DFT results

orthorhombic Zr2MnVPt4 (space group Cmmm)
functional: DFT-r2SCAN
total magnetic moment per atom: 0.84 Bohr magnetons per atom

cubic VAg3 (space group Pm-3m)
functional: DFT-r2SCAN
total magnetic moment per atom: 0.94 Bohr magnetons per atom

Mn2CoZn (space group P4mm), +0.75% biaxial strain in the (100) plane
functional: DFT-r2SCAN
total magnetic moment per atom: 2.21 Bohr magnetons per atom

CoW (space group Pm-3m)
functional: DFT-HSE06
remark: not the ground state
total magnetic moment per atom: 1.23 Bohr magnetons per atom